{"compound": "the second transition state in the aqueous cleavage of the Si-Ge bond of Si(GeH3)(OH)2-GeH3 (a cluster model of SiGe) by F⁻", "system": "1 further explicit water, etchant at 1 mol/L, associative path; at this point: Si-Ge breaks", "method": "ωB97M-V/SMD//B3LYP-D4", "Wiberg bond index of the Si–Ge bond to the leaving group": 0.32, "IAO charge on the central Si atom [e]": 1.51, "IAO charge on the leaving Ge [e]": -0.30}
{"compound": "TaAs", "space_group": "I41md", "system": "free-standing 1.17 nm thick (001) film, 8 atomic layers, unlike faces with the top one Ta-terminated, with 8.4 H atoms/nm² adsorbed in an ordered layer on the top face, 300 K, current along the less conductive in-plane <100> axis", "method": "PBEsol on rescaled r2SCAN geometries", "remark": "not checked against measurements; for the clean film: a lower magnetic state may have been missed", "fraction of the adsorbate-free film's ballistic conductance along the same lattice direction": 0.823}
{"compound": "In-Ga-Zn oxide (amorphous, 3:2:1 metal atomic ratio)", "system": "O atom (neighbours Ga at 1.81 Å (which has 4 O), Zn at 2.06 Å (5 O), In at 2.23 Å (6 O), In at 2.31 Å (6 O); 2.72 Å from the defect) at an O vacancy (charge +2; the missing O was bonded to 1 In, 2 Ga and 1 Zn; nearest metals Zn at 2.4 Å, Ga at 2.5 Å, In at 2.8 Å, Ga at 2.9 Å and Ga at 3.5 Å)", "method": "r2SCAN with a full core hole", "remark": "such values missed their lab check; a learned potential made the glass", "O K-edge absorption onset shift relative to the same atom without the defect [eV]": -0.01, "defect-induced shift of the same atom's O K-edge absorption centroid [eV]": -0.04}
{"compound": "H2O2-mediated Sc–O bond scission in the Sc2O3 model cluster Sc(OH)F(H2O)-OSc(OH)2(H2O) in water without cleavage of the etchant's O–O bond", "system": "pathway with the entering group first bound to the metal, at 1 M etchant with 3 more explicit waters", "method": "LC-ωPBE-D3(BJ)/SMD//B3LYP-D4", "remark": "this method missed its lab check; includes the metal's uptake of water; the metal may hold too few waters; forms with a further bridge, which can be much lower, were left out", "free energy of the pre-reaction complex with respect to the isolated reactants at 25 °C [kJ/mol]": -66.3, "ΔG‡(TS1) vs. separated reactants (Sc–O formation, 25 °C) [kJ/mol]": -43.2, "Gibbs free energy of the first intermediate (bond intact, new non-water ligand on the metal) relative to the separated reactants at 25 °C [kJ/mol]": -74.5, "ΔG of the second intermediate vs. separated reactants (bond intact, new ligand other than H2O on the metal, 25 °C) [kJ/mol]": -74.5, "Gibbs free energy of TS3 (Sc-O bond cleavage) relative to the separated reactants at 25 °C [kJ/mol]": -36.9, "free energy of the product complex with respect to the isolated reactants at 25 °C [kJ/mol]": -58.2}
{"compound": "Pd-for-Ti substitution in amorphous TiB2", "system": "arithmetic mean over sites", "method": "RPBE on r2SCAN geometries", "remark": "not checked against measurements; a learned potential made the glass; some hops end in hardly any well; sites were chosen for an easy hop of the host's atom", "E_m into a neighbouring V_Ti [eV]": 0.82}
{"compound": "outward O diffusion at RuAl(100) (Al-terminated)", "system": "adsorbed oxygen at 5.6 atoms per nm² (4 per cell), only the most loosely bound atom below the surface, moving from its most favorable site between 2.15 and 4.3 Å deep to the most favorable one at most 2.15 Å deep", "method": "RPBE on rescaled rev-vdW-DF2 geometries", "remark": "not checked against measurements; the saddle leads to a state with another adatom moved; not the effective barrier, as the route passes a lower minimum that would trap the atom", "energy of the saddle point relative to the starting site, without zero-point energy [eV]": 1.32}
{"compound": "cobalt disilicide", "space_group": "No. 225", "system": "vacancy-assisted yttrium migration, Co-site substitutional–vacancy pair, vacancy also on the Co site", "method": "r2SCAN meta-GGA", "remark": "this method missed its lab check", "activation energy of diffusion at a fixed vacancy concentration [eV]": 1.25}
{"compound": "reaction Ru(Me-amd)2(CO)2* → Ru(Me-amd)2(CO)* + CO* on Ru(0001) precovered with 5.0 O per nm²", "system": "1.59 nm² cell, Me-amd: N,N'-dimethylacetamidinate", "method": "rev-vdW-DF2", "length of the breaking Ru-C bond in the transition state [angstrom]": 2.71, "abs(ν_imag) at the TS, rigid slab [cm-1]": 228, "q_Bader(ads) at the TS [e]": -0.75, "ΔZPE‡ (forward) [eV]": -0.04}
{"compound": "reactant complex of the gas-phase oxidative addition Rh(hfac)(CO) + H2O → RhH(hfac)(OH)(CO)", "system": "singlet; hfac: hexafluoroacetylacetonate", "method": "ωB97X-D3(BJ)", "r_O–H (bond cleaved in the reaction) [angstrom]": 0.97, "MBO(O–H) for the bond broken during the reaction": 0.95, "Rh–O separation for the bond created by the reaction [angstrom]": 2.13, "Rh–O Mayer BO (bond made in the reaction)": 0.41, "Rh–H separation for the bond created by the reaction [angstrom]": 2.52, "Rh–H Mayer BO (bond made in the reaction)": 0.00}
{"compound": "H interstitial in 1:1:1 (In:Sn:Zn) amorphous In-Sn-Zn oxide", "system": "150-atom model no. 2", "method": "r2SCAN + transition-state theory", "remark": "a learned potential made the glass; the activation energy is too high, to judge by measurements on In-Ga-Zn oxides", "effective activation energy of defect diffusion, charge state +1, 100 to 400 °C [eV]": 1.30, "Arrhenius pre-exponential of the diffusivity as log10(D_0 in cm²/s), q = +1, T = 100–400 °C": -2.6}
{"compound": "clean, 2×1-reconstructed (001) face of silicon", "system": "band of the rock of AsH2 bonded to Si (one mode per cell) at the reacting site after the step AsH3(g) → AsH2* + H* (at the two atoms of one dimer (bare Si and bare C)), supercell cross-section 2.4 nm²", "method": "r2SCAN+rVV10", "remark": "the product may have lower forms", "relative weight of the specified vibration in the band [%]": 70}
{"compound": "zinc-blende SiGe", "space_group": "F-43m", "system": "Pd on Si's site, an ordered alloy, charge -1, spin 1/2, about C1 symmetry, nucleus: Si with 4 Ge at 2.40 to 2.41 Å, 3.79 Å from the atom with the most spin", "method": "DD-PBE0 on HSE06 geometries", "remark": "not the lowest state that a search found; the ground state is unsure; sensitive to the k-mesh", "site spin magnetisation (Voronoi-cell integration) [electrons]": 0.046}